Computed values

Within DFT (LDA), NiIrW2 (space group #25) is found to have a cell volume per atom of 13.7 Å³ per atom.
Sn8PtIr3 (space group #221) was studied in DFT-HSE06, where its incompressibility equals 126 GPa.
VRbTe3 (space group #20) was studied in DFT-r2SCAN, where its mean density of states in a window of roughly ±0.2 eV centred on EF equals 0.237 states/eV per atom, its Hill shear modulus equals 8.93 GPa, its Young's modulus E in the Hill approximation equals 23.14 GPa, its isotropic Poisson ratio (VRH) equals 0.295, its longitudinal sound velocity vl (polycrystalline) equals 2.428 km s⁻¹ and its isotropic aggregate VS equals 1.309 km s⁻¹.
Within DFT-HSE06, CdMgS2 (space group #160) (under uniaxial strain of +1% in the [0001] direction, other dimensions fixed) is found to have a computed minimum direct band gap of 2.918 eV.
Within PET-OMat-S (machine-learned potential), PtCoY2C (space group #123) is found to have a heat of formation of -0.71 eV/atom.
Within vdW-DF-C09, CuRuIrTi (space group #47) is found to have a heat of formation of -0.36 eV/atom.
Within DFT-HSE06, K5H4F (space group R-3m) (+1.2% shear strain between [0001] and [11-20]) is found to have a lowest zone-center optical phonon frequency (negative if imaginary) of 49.14 cm-1.
Within DFT (LDA), In2NAs (space group P3m1) (+3% biaxial strain in the (10-10) plane, other dimensions held) is found to have a mean density of states in a window of roughly ±0.2 eV centred on EF of 0.210 states/eV per atom, an avg. Fermi velocity vF of 3.363 10⁵ m/s, an energy difference ΔE with respect to the unstrained lattice of 21.18 meV atom⁻¹ and a half-trace of the in-plane stress tensor (compression negative) of 4.980 GPa.
Sr2SeF2 (space group #139) was studied in DFT-PBEsol, where its lowest zone-center optical phonon frequency (negative if imaginary) equals 90.86 cm-1, its ε∞ (isotropic average) equals 4.104, its lattice thermal conductivity at 300 K, averaged over x, y and z equals 4.878 W m⁻¹ K⁻¹, its phonon thermal conductivity perpendicular to the c-axis at 300 K equals 5.815 W m⁻¹ K⁻¹, its lattice thermal conductivity parallel to c (300 K) equals 3.002 W m⁻¹ K⁻¹ and its directionally averaged lattice thermal conductivity at 300 K without isotope scattering equals 4.945 W m⁻¹ K⁻¹.
Cu2AgMg (space group #123) was studied in PET-OMat-S (machine-learned potential), where its lowest zone-center optical phonon frequency (negative if imaginary) equals 109.3 cm-1.
Within MACE-MPA-0 (machine-learned potential), Cu4Au2Pt (space group #139) is found to have an incompressibility of 129 GPa.
CdPtSn (space group F-43m) was studied in WC, where its mean density of states in a window of roughly ±0.2 eV centred on EF equals 0.405 states/eV per atom and its avg. Fermi velocity vF equals 10.41 10⁵ m/s.
Within DFT-PBEsol, Zn2GeSiSb3As (space group P1) is found to have an isotropic aggregate VS of 2.441 km s⁻¹ and a Debye characteristic temperature from elastic data of 272.8 K.
Mo3As2P (space group #190) was studied in r2SCAN+rVV10, where its heat of formation equals -0.41 eV/atom.
RbKAg2Te2 (space group P-3m1) was studied in DFT-r2SCAN, where its cell volume per atom equals 33.1 Å³ per atom.
PdSrH4 (space group #71) was studied in DFT-r2SCAN (remark: without LO-TO splitting), where its highest-frequency Γ mode without LO–TO splitting equals 1962 cm-1.
Within PBEsol on HSE06 bands with spin–orbit coupling, MgCaS2 (space group #123) is found to have a spherically averaged electron mobility μn (300 K) of 71.13 cm² V⁻¹ s⁻¹, an electron mobility in the ab plane at 300 K of 67.13 cm² V⁻¹ s⁻¹ and a mobility of electrons parallel to the c axis at T = 300 K of 79.14 cm² V⁻¹ s⁻¹.
SnZr2Mg (space group #123) was studied in DFT-r2SCAN, where its volumetric mass density equals 6.216 g cm⁻³, its average distance from each atom to its closest neighbor equals 3.095 Å, its a-axis length equals 4.377 Å, its lattice parameter c equals 4.538 Å and its average of the 12 shortest interatomic distances from the Zr site equals 3.133 Å.
Within PET-OMAD-S (machine-learned potential), Sn2GePb5 (space group #35) (remark: without LO-TO splitting) is found to have a highest-frequency Γ mode without LO–TO splitting of 183 cm-1.
MgAuZn2Se4 (space group I-42m) (+2.4% biaxial strain in the (001) plane, other dimensions held) was studied in PET-OMAD-S (machine-learned potential) (remark: without LO-TO splitting), where its highest-frequency Γ mode without LO–TO splitting equals 262 cm-1.
Rb2Na2ZrS3Se (space group P1) (on the lattice of Cs2Na2ZrS3Se) was studied in SCAN, where its computed minimum direct band gap equals 3.347 eV.
Within DFT-r2SCAN, NaBrCl2 (space group R-3m) (remark: doubtful: it relaxed to a cell whose proportions differ from the given one's by over 8%; without LO-TO splitting) is found to have a highest-frequency Γ mode without LO–TO splitting of 278 cm-1.
Rh3Y2Ge (space group #166) was studied in BEEF-vdW, where its heat of formation equals -0.88 eV/atom.
Pd2Au5Ni (space group #21) was studied in PBEsol+DMFT, where its computed band gap equals 0.00 eV.